DFT results

According to DFT (PBEsol), Mo₂ReW₂ (I4/mmm) has a B0 of 318 GPa.
According to r2SCAN meta-GGA, NbS (P6̄m2) has a B0 of 189 GPa.
At the r2SCAN meta-GGA level, BHf₂Sb (P6₃/mmc) shows a B0 of 132 GPa.
At the r2SCAN meta-GGA level, Ta4NiP (Cccm) shows a B0 of 243 GPa.
At the r2SCAN meta-GGA level, Ti2Si (I4/mcm) shows a B0 of 149 GPa.
According to r2SCAN meta-GGA, B₃VW (Cmcm) has a B0 of 323 GPa.
According to r2SCAN meta-GGA, BiHf₂InO₈ (P2) has a B0 of 170 GPa.
According to r2SCAN meta-GGA, Ca₃O₁₂Ti₂ZnZr₂ (P4₂/n) has a B0 of 186 GPa.
At the DFT (PBEsol) level, GeO₄Th₃ (P4/mmm) shows a B0 of 135 GPa.
At the r2SCAN meta-GGA level, In₂Zr (I4₁/amd) shows a B0 of 90 GPa.
According to r2SCAN meta-GGA, Mn3CoNi2 (P4/mmm) has a B0 of 175 GPa.
At the r2SCAN meta-GGA level, Bi₂Ca₂O₇ (Fd3̄m) shows a B0 of 119 GPa.
According to r2SCAN+rVV10, Cd₁₆O₃S₁₃ (P4̄m2) has a B0 of 70 GPa.
According to r2SCAN meta-GGA, BaNaO₆SbTi (P4/nmm) has a B0 of 148 GPa.
At the r2SCAN meta-GGA level, FeAl (P4/mmm) shows a B0 of 110 GPa. When FeAl (Pm-3m) is measured, the bulk modulus is 138 GPa (298 K, isothermal).
At the r2SCAN meta-GGA level, HoMgPt (P6̄2m) shows a B0 of 94 GPa.
At the r2SCAN meta-GGA level, CW₂ (Pbcn) shows a B0 of 353 GPa.
At the r2SCAN meta-GGA level, OTaTi₃ (Pm3̄m) shows a B0 of 180 GPa.
At the r2SCAN+rVV10 level, CdFSbSr (P4/nmm) shows a B0 of 50 GPa.
At the r2SCAN meta-GGA level, BLuN₂ (R3̄c) shows a B0 of 182 GPa.
According to r2SCAN meta-GGA, HoZrPt (P-62m) has a B0 of 112 GPa.
According to DFT (PBEsol), CaCo₂O₄ (Pmmn) has a B0 of 160 GPa.
At the r2SCAN meta-GGA level, NSc₃Sn (Pm3̄m) shows a B0 of 116 GPa.
According to r2SCAN meta-GGA, HfMoNiB2 (Imm2) has a B0 of 253 GPa.